Relaxed structures from a DFT study of interstitial H near the interface of Al2O3 on Al0.25Ga0.75N(0001)

They can include metastable forms and reference structures, such as a clean host or a free molecule. Learned potentials proposed many of the starting structures, and made any amorphous part.

A periodic cell (Al71Ga56H5N75O79, net moment 1 μB), relaxed in HSE06:
286
Lattice="11.4785 0 0 -0.4415 11.47 0 -0.3357 -0.4538 23.5157" pbc="T T T"
N 3.49 0.883 0.021
N 5.577 3.178 0.055
N 2.527 3.995 0.121
N 10.945 4.795 0.13
N 7.838 5.495 0.078
N 0.798 10.079 0.076
N 0.354 1.679 0.212
N 8.722 2.398 0.162
N 4.706 6.289 0.212
N 6.916 8.594 0.193
N 6.532 0.163 0.327
N 1.73 7.077 0.291
N 10.034 7.841 0.336
N 3.944 9.327 0.26
N 9.112 10.921 0.333
Al 5.171 1.458 0.735
Ga 2.182 2.177 0.728
Ga 7.345 3.719 0.696
Ga 10.473 3.004 0.762
Ga 4.317 4.462 0.772
Ga 1.22 5.25 0.811
Ga 9.563 5.999 0.82
Ga 6.533 6.764 0.786
Ga 2.563 10.621 0.764
Ga 10.953 11.334 0.814
Al 8.28 0.718 0.887
Al 3.482 7.572 0.854
Ga 0.349 8.345 0.865
Ga 8.661 9.094 0.905
Al 5.66 9.835 0.868
N 5.165 1.392 2.68
N 2.148 2.167 2.705
N 10.51 2.968 2.714
N 7.393 3.725 2.696
N 4.309 4.489 2.732
N 6.516 6.798 2.742
N 3.392 7.559 2.741
N 2.545 10.667 2.726
N 8.236 0.681 2.766
N 1.234 5.3 2.764
N 9.605 6.012 2.773
N 0.386 8.304 2.804
N 8.718 9.089 2.822
N 5.654 9.89 2.754
N 10.943 11.368 2.757
Al 6.497 0.182 3.343
Al 3.437 0.929 3.34
Ga 5.632 3.193 3.323
Ga 2.544 3.974 3.349
Ga 0.36 1.696 3.358
Ga 8.729 2.474 3.359
Ga 10.944 4.745 3.386
Ga 7.824 5.502 3.363
Ga 4.747 6.282 3.356
Al 1.676 7.042 3.381
Ga 10.061 7.805 3.389
Ga 6.946 8.578 3.41
Ga 3.862 9.365 3.351
Ga 0.804 10.114 3.402
Ga 9.158 10.888 3.397
N 6.518 0.178 5.244
N 3.4 0.896 5.258
N 0.309 1.72 5.316
N 8.779 2.475 5.318
N 5.641 3.213 5.283
N 2.54 3.974 5.302
N 10.923 4.705 5.346
N 7.807 5.543 5.317
N 4.791 6.313 5.314
N 1.661 7.033 5.279
N 10.031 7.837 5.339
N 3.836 9.386 5.303
N 0.822 10.126 5.347
N 6.984 8.561 5.361
N 9.169 10.838 5.35
Ga 8.282 0.679 5.927
Ga 5.172 1.428 5.902
Ga 2.093 2.191 5.947
Al 10.501 2.956 5.949
Ga 7.411 3.732 5.919
Ga 4.316 4.505 5.893
Ga 9.601 6.024 5.924
Al 6.527 6.805 5.913
Ga 3.426 7.581 5.918
Ga 0.344 8.326 5.939
Al 8.731 9.084 5.934
Ga 5.628 9.868 5.915
Al 2.548 10.631 5.926
Ga 11.386 -0.082 5.964
Ga 1.219 5.252 5.953
N 4.268 4.496 7.834
N 6.532 6.807 7.801
N 8.752 9.099 7.83
N 2.566 10.607 7.827
N -0.058 -0.051 7.922
N 8.283 0.705 7.886
N 5.158 1.445 7.854
N 2.057 2.228 7.925
N 10.497 2.905 7.86
N 7.436 3.7 7.872
N 1.25 5.226 7.929
N 9.617 6.012 7.866
N 3.431 7.623 7.871
N 0.347 8.315 7.888
N 5.584 9.877 7.863
Ga 5.625 3.236 8.44
Ga 4.757 6.298 8.415
Ga 6.96 8.618 8.439
Ga 6.499 0.193 8.502
Ga 3.394 0.922 8.51
Al 0.329 1.689 8.544
Al 8.747 2.449 8.46
Al 2.571 3.97 8.48
Ga 10.906 4.718 8.506
Ga 7.84 5.523 8.469
Ga 1.678 7.053 8.508
Ga 10.057 7.793 8.506
Al 3.856 9.379 8.469
Ga 0.808 10.095 8.536
Ga 9.194 10.886 8.501
N 8.776 2.472 10.343
N 4.769 6.279 10.335
N 5.603 3.272 10.376
N 2.651 3.982 10.391
N 7.81 5.538 10.418
N 6.938 8.7 10.374
N 3.854 9.415 10.366
N 9.215 10.884 10.448
N 6.46 0.208 10.464
N 3.367 0.893 10.48
N 0.303 1.683 10.495
N 10.875 4.7 10.477
N 1.694 7.03 10.482
N 10.062 7.761 10.454
N 0.851 10.044 10.501
Ga 7.404 3.717 10.916
Ga 1.233 5.201 10.891
Ga 5.123 1.515 11.027
Al 10.457 2.934 11.041
Al 4.383 4.563 10.986
Ga 6.503 6.868 10.959
Ga 3.496 7.598 10.971
Ga 8.747 9.108 11
Al 5.594 9.909 10.987
Ga 8.282 0.69 11.056
Ga 2.084 2.231 11.065
Ga 0.34 8.256 11.146
Al 2.553 10.602 11.11
Ga -0.059 -0.184 11.182
Ga 9.538 6.012 11.172
H 8.321 0.717 12.595
O 7.334 3.368 12.749
O 1.154 4.992 12.721
O 6.605 7.35 12.723
O 5.333 9.908 12.728
O 4.738 2.023 12.845
O 4.737 4.763 12.752
O 3.882 7.481 12.773
O 9.074 8.959 12.822
O 10.404 2.979 12.867
O 2.593 10.788 12.907
O 1.878 2.43 12.987
O 9.007 6.114 13.008
O 0.238 7.875 13.049
O -0.237 10.723 12.986
Al 5.691 3.384 13.626
Al 8.163 7.648 13.557
Al 8.756 2.852 13.748
Al 0.512 3.562 13.664
Al 5.328 8.294 13.693
Al 3.997 6.042 13.797
Al 0.837 6.372 13.787
Al 4.166 10.734 13.833
Al 10.58 9.193 13.945
Al 3.326 2.162 13.983
Al 1.14 11.154 14.187
O 8.693 1.282 14.622
O -0.366 5.359 14.599
O 2.413 6.171 14.648
O 5.547 0.401 14.815
O 4.153 3.527 14.846
Al 9.334 5.709 14.797
O 6.973 8.562 14.752
O 5.109 6.781 14.912
O 4.25 9.307 14.867
O 3.103 0.688 14.993
O 9.025 3.958 15.049
O 9.598 7.605 14.99
O 0.439 0.805 15.051
O 6.695 2.912 15.082
O 0.75 9.652 15.126
O 9.484 10.197 15.112
Al 10.17 0.449 15.256
Al 7.048 1.084 15.432
O 0.844 3.354 15.397
O 7.525 5.854 15.532
Al 8.016 9.541 15.835
Al 6.515 7.241 16.006
Al 7.503 4.141 16.179
Al -0.116 4.742 16.329
Al 4.518 0.753 16.354
Al 2.359 6.349 16.419
O 7.277 11.008 16.4
Al 0.555 1.929 16.546
Al 4.356 3.859 16.588
Al 4.033 9.028 16.555
O 2.517 8.101 16.729
O 10.316 1.285 16.777
O 9.748 5.694 16.818
Al 0.992 9.112 16.775
O 0.744 6.142 16.867
Al 9.648 7.475 16.913
O 6.158 1.33 17.032
O 7.989 8.176 16.979
O 3.828 2.265 17.138
O 5.933 4.416 17.23
O 5.312 7.946 17.222
O 3.272 5.113 17.288
O 10.809 8.782 17.307
O 3.954 10.659 17.299
O -0.2 3.409 17.553
O 8.491 3.706 17.663
Al 7.167 0.279 17.924
Al 9.611 2.388 17.944
O 1.527 1.309 17.959
O 1.562 9.803 18.367
O 8.49 1.1 18.64
Al 9.077 5.246 18.556
Al 3.261 2.233 18.812
O 9.724 7.12 18.861
Al 5.065 7.584 18.944
Al 5.886 4.545 19.05
Al 10.286 9.218 18.981
Al 1.527 -0.076 19.099
O 5.904 10.703 19.086
O 2.103 3.592 19.213
Al 2.925 5.221 19.244
O 8.687 10.021 19.226
Al 4.083 10.565 19.214
O -0.63 10.935 19.201
Al 0.271 3.374 19.341
O 4.648 5.92 19.301
O 3.738 8.729 19.264
O 1.678 6.561 19.356
O 3.396 0.524 19.478
O 10.532 2.082 19.486
O 4.784 3.195 19.533
O 10.637 4.85 19.488
Al 1.942 8.363 19.531
Al 9.84 0.398 19.568
O 7.524 5.117 19.577
Al -0.192 6.573 19.694
Al 7.109 9.605 19.73
O 6.486 8.018 19.813
O 0.115 8.427 19.965
H 1.036 1.455 20.577
O 1.178 11.049 21.036
O 6.712 2.005 21.23
O 0.542 3.581 21.225
O 3.045 5.035 21.174
O 3.985 10.519 21.193
O 9.285 0.528 21.296
O 3.42 2.201 21.443
Al 5.223 2.857 21.421
O 5.785 4.678 21.431
O 2.048 8.548 21.356
O 8.927 3.77 21.488
Al 7.579 5.043 21.518
O 10.796 6.291 21.46
O 7.231 9.673 21.501
Al 3.193 0.368 21.554
O 8.003 6.839 21.613
O 4.818 7.553 21.605
O 10.015 9.188 21.635
Al 0.47 9.471 21.645
Al 2.24 3.552 21.75
Al 10.576 4.478 21.734
Al 8.326 2.04 21.782
Al 6.614 7.992 21.761
Al 4.462 5.809 21.86
Al 3.664 8.913 21.908
Al 9.61 7.456 22.025
Al 8.743 10.393 22.028
H 0.005 1.204 22.708
H 6.225 -0.312 22.818
H 1.367 6.649 22.788

A periodic cell (Al71Ga56H5N75O79, charge -1), relaxed in HSE06:
286
Lattice="11.4785 0 0 -0.4415 11.47 0 -0.3357 -0.4538 23.5157" pbc="T T T"
N 3.522 0.911 0.025
N 5.607 3.193 0.065
N 2.565 3.998 0.085
N 10.982 4.792 0.117
N 7.88 5.503 0.102
N 0.817 10.083 0.067
N 0.381 1.682 0.209
N 8.759 2.408 0.192
N 4.739 6.301 0.237
N 6.947 8.594 0.205
N 3.965 9.341 0.237
N 6.559 0.174 0.331
N 1.763 7.084 0.281
N 10.071 7.838 0.328
N 9.134 10.917 0.333
Al 5.2 1.466 0.736
Ga 2.205 2.191 0.714
Ga 7.385 3.73 0.709
Ga 2.585 10.633 0.739
Ga 10.512 3.011 0.763
Ga 4.335 4.476 0.768
Ga 1.257 5.253 0.783
Ga 9.61 5.999 0.815
Ga 6.568 6.769 0.795
Al 3.51 7.591 0.844
Ga 10.978 11.336 0.798
Al 8.309 0.719 0.888
Ga 0.382 8.353 0.851
Ga 8.694 9.088 0.899
Al 5.681 9.841 0.852
N 5.189 1.401 2.681
N 2.169 2.177 2.699
N 10.536 2.974 2.718
N 7.415 3.731 2.706
N 4.329 4.495 2.732
N 1.261 5.305 2.749
N 3.415 7.569 2.736
N 5.674 9.895 2.746
N 2.567 10.676 2.713
N 8.259 0.684 2.769
N 9.634 6.015 2.774
N 6.541 6.802 2.753
N 0.411 8.308 2.797
N 8.743 9.09 2.82
N 10.965 11.373 2.75
Al 6.517 0.186 3.337
Al 3.456 0.936 3.329
Ga 5.652 3.2 3.324
Ga 2.564 3.98 3.344
Ga 3.882 9.374 3.342
Ga 0.384 1.699 3.351
Ga 8.753 2.478 3.355
Ga 10.974 4.751 3.381
Ga 7.852 5.508 3.364
Ga 4.767 6.29 3.35
Al 1.7 7.047 3.369
Ga 10.088 7.808 3.383
Ga 6.968 8.585 3.404
Ga 0.827 10.119 3.389
Ga 9.181 10.889 3.39
N 6.531 0.181 5.24
N 3.415 0.901 5.251
N 0.324 1.724 5.312
N 8.794 2.479 5.317
N 5.654 3.219 5.283
N 2.554 3.98 5.298
N 10.942 4.709 5.343
N 7.825 5.548 5.319
N 4.806 6.318 5.312
N 1.679 7.036 5.272
N 10.049 7.839 5.334
N 3.852 9.39 5.297
N 0.839 10.128 5.339
N 9.184 10.839 5.346
N 6.999 8.565 5.358
Ga 8.296 0.681 5.921
Ga 5.185 1.433 5.897
Ga 2.107 2.196 5.943
Al 10.516 2.961 5.944
Ga 7.425 3.737 5.918
Ga 4.329 4.512 5.89
Ga 9.619 6.028 5.924
Al 6.541 6.808 5.912
Ga 3.441 7.585 5.916
Ga 0.361 8.328 5.932
Al 8.747 9.084 5.928
Ga 5.643 9.871 5.913
Al 2.564 10.635 5.918
Ga -0.076 -0.08 5.955
Ga 1.235 5.258 5.952
N 5.165 1.451 7.849
N 4.273 4.502 7.83
N 6.54 6.807 7.802
N 8.762 9.091 7.823
N 2.581 10.61 7.818
N -0.048 -0.052 7.911
N 8.289 0.705 7.88
N 2.063 2.233 7.92
N 10.503 2.908 7.855
N 7.44 3.705 7.871
N 1.258 5.232 7.926
N 9.628 6.014 7.865
N 3.441 7.626 7.871
N 0.358 8.314 7.88
N 5.594 9.878 7.862
Ga 5.626 3.242 8.441
Ga 4.764 6.3 8.422
Ga 6.971 8.619 8.44
Ga 6.502 0.196 8.502
Ga 3.401 0.925 8.506
Al 0.332 1.69 8.536
Al 8.75 2.452 8.453
Al 2.575 3.977 8.481
Ga 10.916 4.721 8.509
Ga 7.853 5.527 8.472
Ga 1.687 7.058 8.517
Ga 10.072 7.793 8.514
Al 3.865 9.381 8.472
Ga 0.823 10.092 8.524
Ga 9.202 10.88 8.485
N 8.764 2.474 10.334
N 4.772 6.279 10.344
N 5.59 3.283 10.374
N 2.646 3.99 10.387
N 7.823 5.54 10.421
N 6.944 8.698 10.373
N 3.86 9.417 10.372
N 9.215 10.868 10.421
N 6.452 0.212 10.463
N 3.363 0.899 10.47
N 0.292 1.68 10.48
N 10.88 4.698 10.477
N 1.699 7.035 10.488
N 10.076 7.756 10.461
N 0.868 10.04 10.477
Ga 7.392 3.721 10.911
Ga 1.234 5.209 10.91
Ga 8.286 0.68 11.033
Ga 5.112 1.527 11.036
Al 10.445 2.932 11.035
Al 4.368 4.567 11.008
Ga 6.511 6.866 10.96
Ga 3.5 7.599 10.986
Ga 8.755 9.098 11.012
Al 5.601 9.908 10.989
Ga -0.06 -0.199 11.146
Ga 2.074 2.237 11.053
Al 2.555 10.611 11.108
Ga 9.549 6.008 11.198
Ga 0.349 8.265 11.176
H 8.354 0.664 12.561
O 7.276 3.387 12.739
O 1.149 5.006 12.735
O 6.626 7.322 12.724
O 5.354 9.885 12.731
O 4.687 2.064 12.834
O 10.349 3.002 12.848
O 4.671 4.77 12.787
O 3.882 7.479 12.786
O 9.08 8.92 12.823
O 1.847 2.45 12.946
O -0.229 10.631 12.902
O 2.594 10.812 12.91
O 9.042 6.09 13.043
O 0.26 7.866 13.074
Al 5.633 3.404 13.645
Al 8.182 7.614 13.575
Al 8.691 2.878 13.73
Al 0.465 3.564 13.661
Al 5.354 8.259 13.708
Al 3.957 6.061 13.849
Al 0.832 6.364 13.836
Al 4.157 10.665 13.819
Al 3.267 2.182 13.983
Al 10.585 9.176 13.978
Al 1.495 -0.256 14.13
O 8.513 1.272 14.516
O -0.335 5.291 14.637
O 0.202 0.88 14.747
O 2.39 6.2 14.715
O 6.991 8.535 14.749
O 5.372 0.43 14.807
O 4.11 3.488 14.905
Al 9.376 5.69 14.873
O 5.134 6.764 14.915
O 4.255 9.264 14.864
O 2.912 0.788 15.03
O 9.681 7.605 15.01
Al 9.991 0.468 15.112
O 6.644 2.931 15.078
O 9 3.937 15.051
O 9.409 10.207 15.065
O 0.671 9.79 15.163
Al 6.903 1.09 15.4
O 0.852 3.275 15.367
O 7.541 5.853 15.551
Al 7.984 9.545 15.852
Al 6.536 7.241 16.027
Al 7.483 4.135 16.178
O 7.159 11.002 16.342
Al 4.338 0.769 16.393
Al 0.458 1.748 16.36
Al -0.041 4.619 16.375
Al 2.321 6.407 16.513
O 10.159 1.314 16.623
Al 3.989 8.987 16.558
Al 4.285 3.825 16.654
O 9.778 5.684 16.807
Al 9.729 7.518 16.938
O 2.588 8.057 16.923
Al 0.687 9.994 16.934
O 6.032 1.332 17.009
O 0.747 6.01 16.984
O 8.029 8.169 16.968
O 5.915 4.381 17.235
O 5.365 7.98 17.227
O 1.189 0.344 17.282
O 3.687 2.266 17.314
O 3.278 5.133 17.326
O 3.883 10.642 17.27
O 10.725 8.986 17.371
O -0.057 3.202 17.563
O 8.504 3.7 17.648
Al 7.06 0.265 17.877
Al 9.559 2.328 17.918
Al 9.143 5.224 18.54
O 1.594 9.872 18.545
O 8.422 1.031 18.581
O 9.773 7.092 18.835
Al 5.087 7.596 18.934
Al 5.963 4.584 19.035
Al 3.504 2.325 19.121
Al 10.239 9.219 19.089
O 5.824 10.703 19.065
Al 1.45 0.034 19.174
Al 2.951 5.273 19.235
Al 3.981 10.544 19.17
O 2.229 3.624 19.316
O 4.704 5.921 19.311
O 3.771 8.713 19.331
O 8.628 10.019 19.283
O 3.391 0.555 19.44
Al 0.334 3.177 19.375
O 1.706 6.557 19.39
O -0.686 10.926 19.381
H 1.242 1.639 19.505
O 10.365 2.089 19.496
O 10.709 4.784 19.451
Al 1.943 8.36 19.463
Al 9.755 0.385 19.596
O 4.995 3.2 19.617
O 7.586 5.127 19.582
Al -0.141 6.528 19.66
O 6.498 8.029 19.83
Al 7.034 9.65 19.761
O 0.109 8.391 19.975
O 1.611 -0.357 21.117
O 0.551 3.48 21.24
O 3.085 5.075 21.206
O 3.972 10.544 21.188
O 9.256 0.52 21.331
O 6.754 1.974 21.305
O 2.051 8.551 21.336
O 3.475 2.216 21.357
O 10.807 6.248 21.433
Al 5.317 2.886 21.506
O 8.947 3.774 21.508
O 5.842 4.71 21.498
Al 7.626 5.062 21.529
O 7.186 9.7 21.533
Al 3.19 0.37 21.557
O 8.03 6.852 21.622
O 4.846 7.56 21.635
O 10.003 9.173 21.62
Al 0.506 9.502 21.607
Al 2.267 3.57 21.684
Al 10.613 4.444 21.694
Al 8.371 2.045 21.812
Al 6.632 7.996 21.765
Al 4.501 5.827 21.885
Al 3.669 8.92 21.858
Al 9.653 7.44 22.011
Al 8.734 10.375 22.024
H 0.047 1.207 22.704
H 6.254 -0.296 22.822
H 1.408 6.67 22.777
